Simulation summary

Compound, System, Method, Remark, Base-10 logarithm of the uptake rate on W(110) relative to Si3N4 at 150 °C, Base-10 logarithm of the uptake rate on W(110) relative to Si3N4 at 250 °C, Base-10 logarithm of the uptake rate on W(110) relative to Si3N4 at 350 °C
W(110) (bare) against a-Si3N4 terminated by NH2 at 4.3 per nm² and NH at 4.3 per nm², "initial uptake of tetrakis(dimethylamido)hafnium after the inhibitor 1,3-dimethylimidazol-2-ylidene (100 Pa; a full layer wherever it stays), precursor at 10 Pa", transition-state theory on rev-vdW-DF2//r2SCAN+rVV10 (no better than guessing on published processes), "this method missed its lab check on sticking probabilities; first steps on ideal surfaces, not a film's selectivity; one patch of a glass that a learned potential made; the slab has a lower form; this approach missed its lab check on selectivity; uptake on W(110) is rough", -19.1, -15.5, -13.0